DFT results

As measured, GaAs (F-43m) has a thermal conductivity of 46 W/(m K) (high resistivity) and a thermal conductivity of 0.46 W/(cm K) (300 K). Calculations on gallium arsenide with r2SCAN meta-GGA yield a lattice thermal conductivity along the a axis at room temperature from the Boltzmann transport equation with r2SCAN of 44.30 W/(m K), a lattice thermal conductivity along the b axis at room temperature (BTE, r2SCAN) of 44.30 W/(m K), a c-axis lattice thermal conductivity at room temperature from the Boltzmann transport equation with r2SCAN of 44.30 W/(m K), a cutoff MFP giving half of the total lattice thermal conductivity at room temperature by the BTE with the r2SCAN meta-GGA of 179.9 nm, a mean κ_lat at room temperature with no phonon–isotope scattering (r2SCAN phonon BTE) of 45.34 W/(m K) and a four-phonon contribution to the total scattering rate of heat-carrying phonons at room temperature (BTE, r2SCAN) of 10.0 %. Calculations on wurtzite MgTe (P63mc) with r2SCAN meta-GGA yield a lattice thermal conductivity along the a axis at room temperature from the Boltzmann transport equation with r2SCAN of 15.07 W/(m K), a lattice thermal conductivity along the b axis at room temperature (BTE, r2SCAN) of 15.07 W/(m K), a c-axis lattice thermal conductivity at room temperature from the Boltzmann transport equation with r2SCAN of 18.24 W/(m K), a cutoff MFP giving half of the total lattice thermal conductivity at room temperature by the BTE with the r2SCAN meta-GGA of 112.5 nm, a mean κ_lat at room temperature with no phonon–isotope scattering (r2SCAN phonon BTE) of 17.00 W/(m K) and a four-phonon contribution to the total scattering rate of heat-carrying phonons at room temperature (BTE, r2SCAN) of 21.0 %. With r2SCAN meta-GGA, we obtain for tetragonal Ca4Sb2Te (#122) a lattice thermal conductivity along the a axis at room temperature from the Boltzmann transport equation with r2SCAN of 1.47 W/(m K), a lattice thermal conductivity along the b axis at room temperature (BTE, r2SCAN) of 1.47 W/(m K), a c-axis lattice thermal conductivity at room temperature from the Boltzmann transport equation with r2SCAN of 1.68 W/(m K), a cutoff MFP giving half of the total lattice thermal conductivity at room temperature by the BTE with the r2SCAN meta-GGA of 19.1 nm, a mean κ_lat at room temperature with no phonon–isotope scattering (r2SCAN phonon BTE) of 1.55 W/(m K) and a four-phonon contribution to the total scattering rate of heat-carrying phonons at room temperature (BTE, r2SCAN) of 5.9 %. With r2SCAN meta-GGA, we obtain for orthorhombic Al2O6Se (#58) a lattice thermal conductivity along the a axis at room temperature from the Boltzmann transport equation with r2SCAN of 22.66 W/(m K), a lattice thermal conductivity along the b axis at room temperature (BTE, r2SCAN) of 30.23 W/(m K), a c-axis lattice thermal conductivity at room temperature from the Boltzmann transport equation with r2SCAN of 28.34 W/(m K), a cutoff MFP giving half of the total lattice thermal conductivity at room temperature by the BTE with the r2SCAN meta-GGA of 70.1 nm, a mean κ_lat at room temperature with no phonon–isotope scattering (r2SCAN phonon BTE) of 27.70 W/(m K) and a four-phonon contribution to the total scattering rate of heat-carrying phonons at room temperature (BTE, r2SCAN) of 1.8 %. Calculations on YSc2N3 (P-3m1) with r2SCAN meta-GGA yield a lattice thermal conductivity along the a axis at room temperature from the Boltzmann transport equation with r2SCAN of 16.38 W/(m K), a lattice thermal conductivity along the b axis at room temperature (BTE, r2SCAN) of 16.38 W/(m K), a c-axis lattice thermal conductivity at room temperature from the Boltzmann transport equation with r2SCAN of 14.85 W/(m K), a cutoff MFP giving half of the total lattice thermal conductivity at room temperature by the BTE with the r2SCAN meta-GGA of 39.9 nm, a mean κ_lat at room temperature with no phonon–isotope scattering (r2SCAN phonon BTE) of 15.87 W/(m K) and a four-phonon contribution to the total scattering rate of heat-carrying phonons at room temperature (BTE, r2SCAN) of 5.6 %. With r2SCAN meta-GGA, we obtain for hexagonal BBa3O3P (#194) a lattice thermal conductivity along the a axis at room temperature from the Boltzmann transport equation with r2SCAN of 1.84 W/(m K), a lattice thermal conductivity along the b axis at room temperature (BTE, r2SCAN) of 1.84 W/(m K), a c-axis lattice thermal conductivity at room temperature from the Boltzmann transport equation with r2SCAN of 1.53 W/(m K), a cutoff MFP giving half of the total lattice thermal conductivity at room temperature by the BTE with the r2SCAN meta-GGA of 32.8 nm, a mean κ_lat at room temperature with no phonon–isotope scattering (r2SCAN phonon BTE) of 1.78 W/(m K) and a four-phonon contribution to the total scattering rate of heat-carrying phonons at room temperature (BTE, r2SCAN) of 9.5 %. With r2SCAN+rVV10, we obtain for Ga4GeSb2Se (I-42m) a lattice thermal conductivity along the a axis at room temperature from the Boltzmann transport equation with r2SCAN of 10.08 W/(m K), a lattice thermal conductivity along the b axis at room temperature (BTE, r2SCAN) of 10.08 W/(m K), a c-axis lattice thermal conductivity at room temperature from the Boltzmann transport equation with r2SCAN of 9.41 W/(m K), a cutoff MFP giving half of the total lattice thermal conductivity at room temperature by the BTE with the r2SCAN meta-GGA of 100.2 nm, a mean κ_lat at room temperature with no phonon–isotope scattering (r2SCAN phonon BTE) of 10.03 W/(m K) and a four-phonon contribution to the total scattering rate of heat-carrying phonons at room temperature (BTE, r2SCAN) of 11.2 %. With r2SCAN meta-GGA, we obtain for trigonal CdO6Sb2 (#162) a lattice thermal conductivity along the a axis at room temperature from the Boltzmann transport equation with r2SCAN of 11.67 W/(m K), a lattice thermal conductivity along the b axis at room temperature (BTE, r2SCAN) of 11.67 W/(m K), a c-axis lattice thermal conductivity at room temperature from the Boltzmann transport equation with r2SCAN of 5.78 W/(m K), a cutoff MFP giving half of the total lattice thermal conductivity at room temperature by the BTE with the r2SCAN meta-GGA of 39.3 nm, a mean κ_lat at room temperature with no phonon–isotope scattering (r2SCAN phonon BTE) of 9.83 W/(m K) and a four-phonon contribution to the total scattering rate of heat-carrying phonons at room temperature (BTE, r2SCAN) of 7.5 %. Calculations on trigonal BaO3Sr2 (#164) with r2SCAN meta-GGA yield a lattice thermal conductivity along the a axis at room temperature from the Boltzmann transport equation with r2SCAN of 4.24 W/(m K), a lattice thermal conductivity along the b axis at room temperature (BTE, r2SCAN) of 4.24 W/(m K), a c-axis lattice thermal conductivity at room temperature from the Boltzmann transport equation with r2SCAN of 4.15 W/(m K), a cutoff MFP giving half of the total lattice thermal conductivity at room temperature by the BTE with the r2SCAN meta-GGA of 19.1 nm, a mean κ_lat at room temperature with no phonon–isotope scattering (r2SCAN phonon BTE) of 4.22 W/(m K) and a four-phonon contribution to the total scattering rate of heat-carrying phonons at room temperature (r2SCAN) of 10.5 %. Calculations on double perovskite La2LiO6Os with r2SCAN meta-GGA (remark: without scattering by spins) yield a lattice thermal conductivity along the a axis at room temperature from the Boltzmann transport equation with r2SCAN of 3.47 W/(m K), a lattice thermal conductivity along the b axis at room temperature (BTE, r2SCAN) of 2.40 W/(m K), a c-axis lattice thermal conductivity at room temperature from the Boltzmann transport equation with r2SCAN of 3.60 W/(m K), a mean κ_lat at room temperature with no phonon–isotope scattering (r2SCAN phonon BTE) of 3.27 W/(m K) and a largest eigenvalue of κ_lat (r2SCAN, phonon BTE, T = 300 K) of 4.00 W/(m K). Calculations on CuIn3P2S2 (P-4m2) with r2SCAN meta-GGA yield a lattice thermal conductivity along the a axis at room temperature from the Boltzmann transport equation with r2SCAN of 8.78 W/(m K), a lattice thermal conductivity along the b axis at room temperature (BTE, r2SCAN) of 8.78 W/(m K), a c-axis lattice thermal conductivity at room temperature from the Boltzmann transport equation with r2SCAN of 6.64 W/(m K), a cutoff MFP giving half of the total lattice thermal conductivity at room temperature by the BTE with the r2SCAN meta-GGA of 150.6 nm, a mean κ_lat at room temperature with no phonon–isotope scattering (r2SCAN phonon BTE) of 8.09 W/(m K) and a four-phonon contribution to the total scattering rate of heat-carrying phonons at room temperature (BTE, r2SCAN) of 18.8 %. With r2SCAN+rVV10, we obtain for CdZnPb2As4 (I-4) (remark: without scattering by electrons; metallic, and in good metals electrons carry most of the heat; the lattice part leaves out scattering by electrons, so may be too high) a lattice thermal conductivity along the a axis at room temperature from the Boltzmann transport equation with r2SCAN of 8.14 W/(m K), a lattice thermal conductivity along the b axis at room temperature (BTE, r2SCAN) of 8.14 W/(m K), a c-axis lattice thermal conductivity at room temperature from the Boltzmann transport equation with r2SCAN of 7.32 W/(m K), a mean κ_lat at room temperature with no phonon–isotope scattering (r2SCAN phonon BTE) of 7.92 W/(m K) and a largest eigenvalue of κ_lat (r2SCAN, phonon BTE, T = 300 K) of 8.14 W/(m K).